Simulation summary

## Ba2NiN2 (space group I4/mmm)
DFT (PBEsol) results
highest spin moment of any atom: 0.935 μ_B